orthorhombic TiMo₂TaS₈ [Pmm2, No. 25], point defect Cl_S (next to 1 Mo and 2 Ti), 1 in 32 by PET-OMat-S (machine-learned potential) (remark: doubtful: it includes the strain energy of another functional's geometry) => substitution energy E_sub -1.03 eV
hexagonal MoSeTe [P6₃mc, No. 186] by LDA (VWN) => harmonic average of the effective mass of holes over crystal directions 1.082 m0